- 4H-carborundum, [11̄00]–[112̄0] shear strain: +4.5%: HSE06 hybrid DFT nearest-neighbor distance averaged over all atoms 1.866 Å, distance from silicon to the closest atom in its first coordination shell 1.865 Å, first-shell Si bond distance (max.) 1.898 Å
- Na₅AgAs₂S₈ in No. 6, [010] axis strained by +1.5%, remaining dimensions unchanged: r2SCAN meta-GGA nearest-neighbor distance averaged over all atoms 2.367 Å, distance from sodium to the closest atom in its first coordination shell 2.694 Å, first-shell Na bond distance (max.) 2.816 Å